[r²SCAN] Pt2Co4Pd (space group R3m): net magnetic moment μ = 1.21 μB per atom
[HSE06] VCu₃ (space group Pm3̄m, no. 221), in the VIr₃ lattice: net magnetic moment μ = 0.97 μB per atom
[PBEsol] VMnAl₂ (space group P4/mmm, no. 123), ε_biax = +3% in the (001) plane: net magnetic moment μ = 0.50 μB per atom
[HSE06] Pb₃ZrTiRuO₉ (space group Amm2, no. 38), ε_biax = +2.4% in the (100) plane: net magnetic moment μ = 0.13 μB per atom
[optPBE-vdW] Sr₂UCu₂S₅ (space group C2/m, no. 12): net magnetic moment μ = 0.20 μB per atom
[r²SCAN] Ni₇Au₂ (space group P6̄2m, no. 189): net magnetic moment μ = 0.57 μB per atom
[r2SCAN+D3(BJ)] VF4 (space group P21/c), spins ferromagnetic: net magnetic moment μ = 0.20 μB per atom
[PBEsol] Fe₂CoNi₈ (space group C2/m, no. 12): net magnetic moment μ = 1.06 μB per atom
[PBEsol] V₂CoNiSi₂ (space group P4̄m2, no. 115), (001)-plane biaxial strain: +1%, cell clamped out of plane (remark: doubtful): net magnetic moment μ = 0.09 μB per atom
[r²SCAN] FeCo₃Ni₄ (space group Immm, no. 71), ε_biax = +1.6% in the (100) plane: net magnetic moment μ = 1.39 μB per atom
[HSEsol] MnRh₅Cu₂ (space group I4/mmm, no. 139), ε_biax = +0.8% in the (100) plane: net magnetic moment μ = 0.40 μB per atom
[PBEsol] Co₅Ru₄ (space group I4/mmm, no. 139), in the Co₅Pt₄ lattice: net magnetic moment μ = 0.57 μB per atom